First-principles data

PBEsol gives Ti2Rh2CoCuAl2 in P-4m2, tetragonal a shear modulus (Hill average) of 73.95 GPa, a Young's modulus (Hill average) of 196.2 GPa, an elastic constant C11 of 309.2 GPa, an elastic constant C12 of 98.43 GPa, an elastic constant C13 of 160.5 GPa and an elastic constant C33 of 241.2 GPa.
TPSS predicts that Ga4CO4 in Cmc21 has a volume of 14.0 Å³/atom.